At the r²SCAN level, VFeNi2 [P4/mmm] shows a V atomic magnetic moment μ(V) of -1.56 Bohr magnetons, a Fe atomic magnetic moment μ(Fe) of 2.54 Bohr magnetons and a Ni atomic magnetic moment μ(Ni) of 0.16 Bohr magnetons.
According to r2SCAN+rVV10, orthorhombic GaSeI [Pca2_1] has an electron effective mass of 0.46 m_e.
According to r²SCAN, Sr2ZrSnO6 [P21/c] has an electron effective mass at 8° from the normal to the ab plane of 0.55 m_e, a m_e* along b of 0.63 m_e and an electron effective mass along a direction 8° from [100] of 0.65 m_e.
According to r²SCAN, tetragonal YAg5Cl8 (yttrium silver chloride) [I-4] has a formation enthalpy of -1.18 eV/atom.
At the r²SCAN level, hexagonal intermetallic ScHf2Al6 [P6/mmm] shows an unscreened plasma energy of the conduction electrons of 4.54 eV, a minimum Drude plasma frequency over polarization directions of 3.06 eV, a lowest plasmon frequency of 16.42 eV, a solar energy absorption of an opaque layer of 45 %, a daylight transmittance of a 10 nm film of 24 % and a width of the hyperbolic frequency range of 0.00 eV.
At the r²SCAN level, LaPtAl5 [P4/mmm] shows a density of electronic states at ε_F of 0.38 per eV per atom.
According to r²SCAN, tetragonal intermetallic Ca2MgPd [P4/mmm] has an unscreened plasma energy of the conduction electrons of 5.40 eV, a minimum Drude plasma frequency over polarization directions of 5.31 eV, a lowest plasmon frequency of 9.54 eV, a plasmonic FOM (−Re ε/Im ε) at 633 nm of 1.7, a solar energy absorption of an opaque layer of 27 % and a daylight transmittance of a 10 nm film of 55 %.
According to HSE06, rhombohedral YIrH6 (yttrium iridium hydride) [R-3m] has a calculated E_g of 2.86 eV.
According to r2SCAN+rVV10, triclinic Ag2Ga12Te19 (silver gallium telluride) [P1] has a silver 4d occupation number per atom of 9.9, a DOS-weighted average of E − E_VBM over occupied Ag 4d states of -3.57 eV, a gallium 4s occupation number per atom of 1.2, a DOS-weighted average of E − E_VBM over occupied Ga 4s states of -7.11 eV, a gallium 4p occupation number per atom of 1.9 and a tellurium 5s occupation number per atom of 1.7.
At the r²SCAN level, orthorhombic intermetallic La2Ag3Ga5 [Ibam] shows a gallium 4s occupation number per atom of 1.2, a normalized first moment of the occupied Ga 4s projected density of states about E_F of -6.42 eV, a gallium 4p occupation number per atom of 2.3 and a normalized first moment of the occupied Ga 4p projected density of states about E_F of -2.72 eV.
According to r²SCAN, tetragonal intermetallic W2MnRh9 [P4/mmm] has a V/N of 14.0 Å³ per atom.
At the r2SCAN+rVV10 level, BiSe2 [C2/m] shows an average net Bader charge per Bi atom of 1.13 e and an average net Bader charge per Se atom of -0.56 e.
At the r²SCAN level, tetragonal intermetallic Pd5InAl2 [I4/mmm] shows an aluminum 3p occupation number per atom of 2.1 and a normalized first moment of the occupied Al 3p projected density of states about E_F of -4.42 eV.
According to r2SCAN+rVV10, monoclinic intermetallic La12Co5Ru [C2/m] has a magnetization M of 0.00 μB/atom.
According to r²SCAN, tetragonal HgCeSbO [P4/nmm] has a magnetization of 0.13 T.
According to r²SCAN, FeNi8Ge2 [Immm] has a Ni–Ge nearest-neighbor distance of 2.37 Å and a Fe–Ni nearest-neighbor distance of 2.44 Å.
According to r²SCAN, orthorhombic AgYSeS [Cmm2] has an incompressibility of 65 GPa.
According to r²SCAN, hexagonal intermetallic CePt3Be2 [P6/mmm] has an average net Bader charge per Ce atom of 1.67 e, an average net Bader charge per Pt atom of -1.60 e and an average net Bader charge per Be atom of 1.56 e.
According to r²SCAN, rhombohedral CuNbF6 (copper niobium fluoride) [R-3] has a formation enthalpy of -2.82 eV/atom.
According to r²SCAN, trigonal BaGeTeO6 [P312] has a V/N of 14.7 Å³ per atom.
According to r²SCAN, K3NpO4(O2)2 [P21/c] has a mean atoms-in-molecules (AIM) basin volume for K of 20.0 Å³, a mean atoms-in-molecules (AIM) basin volume for Np of 14.2 Å³ and a mean atoms-in-molecules (AIM) basin volume for O of 16.6 Å³.
At the r²SCAN level, hexagonal intermetallic BaCa2Zn6 [P6/mmm] shows an Im ε_inter at ħω = 3 eV of 3.4 and an Im ε_inter at ħω = 5 eV of 3.6.
At the r²SCAN level, trigonal potassium dithionate [P321] shows a pressure coefficient of the band gap dE_g/dP of 134 meV/GPa, a calculated band gap volume deformation potential of -2.04 eV, a calculated volume deformation potential of the minimum direct band gap of -2.04 eV and a K of 15.3 GPa.
According to r²SCAN, tetragonal intermetallic HfPdPtAu [I-4m2] has an Im ε_inter at ħω = 3 eV of 19 and an Im ε_inter at ħω = 5 eV of 13.
According to r2SCAN shifted to the HSE06 gap, trigonal RbKZrF6 (rubidium potassium zirconium fluoride) [P-31c] has a direct absorption onset at α = 1 μm⁻¹ of 9.23 eV, a calculated energy difference ΔE (absorption onset minus band gap) of 0.18 eV, a direct absorption onset at α = 10 μm⁻¹ of 9.52 eV, a 589 nm absorption coefficient due to k-conserving transitions of 0.00 per μm and a η_max of an ideal 0.5 μm thick solar cell (direct transitions only) of 0.0 %.
According to r²SCAN, the 155Gd Mössbauer effect in monoclinic Gd3Pt2Si4 (gadolinium platinum silicide) [C2/m] has a mean isomer shift δ with respect to a source in SmPd3 of 0.53 mm/s.
At the r2SCAN+rVV10 shifted to the HSE06 gap level, C7H6N4S3 [P21] shows a n(589 nm) at 18° from the a axis of 1.53, a refractive index along the b axis at 589 nm of 2.45 and a RI at 589 nm (16° from the c axis) of 2.88.
At the r²SCAN level, hexagonal La2Zn6Si3 (lanthanum zinc silicide) [P-62m] shows a density of electronic states at ε_F of 0.096 per eV per atom.
At the r2SCAN+rVV10 shifted to the HSE06 gap level, triclinic C16H22O2 [P-1] shows a long-wavelength refractive index of 1.68, a high-frequency dielectric constant of 2.84, a RI at 589 nm of 1.71, a birefringence Δn at long wavelengths of 0.086, a birefringence (λ = 589 nm) of 0.099 and a reciprocal dispersive power of 32.
At the r²SCAN level, YCo4In [F-43m] shows a mean atoms-in-molecules (AIM) basin volume for Y of 13.7 Å³, a mean atoms-in-molecules (AIM) basin volume for Co of 14.2 Å³ and a mean atoms-in-molecules (AIM) basin volume for In of 18.7 Å³.
At the r2SCAN+rVV10 level, monoclinic NaLiGaI3 (sodium lithium gallium iodide) [P2_1/m] shows a formation enthalpy of -0.98 eV/atom.
At the r2SCAN+rVV10 shifted to the HSE06 gap level, monoclinic K2InPuBr6 (potassium indium plutonium bromide) [P2_1/c] shows a long-wavelength refractive index of 1.83, a high-frequency dielectric constant of 3.37, a RI at 589 nm of 1.89, a birefringence Δn at long wavelengths of 0.025, a birefringence (λ = 589 nm) of 0.028 and a direct absorption onset at α = 1 μm⁻¹ of 2.84 eV.